We ran PBEsol on HSE06 geometries on Mn on Ga's site next to interstitial H in wurtzite GaN [P63mc] (charge +1, spin 2, about Cs symmetry, nucleus: Ga with 4 N at 1.94 to 2.02 Å, 4.45 Å from the atom with the most spin) and found that its ⁶⁹Ga quadrupole coupling constant is 18.1 MHz and its integrated spin magnetization in the atom's Voronoi volume is 0.019 electrons.